Calculated properties

B3LYP-D4/C-PCM predicts that the transition state in the aqueous oxidation of the Si-Si bond of SiH2(SiH3)-SiH3 (a cluster model of silicon) by H2SO5 (3 further explicit waters, etchant at 1 mol/L, its parts already together, one-step oxidation; at this point: 2 Si-O bonds form, Si-Si breaks, O-O breaks and 2 H transfers) has an entering group–reaction centre–leaving group angle of 43 °.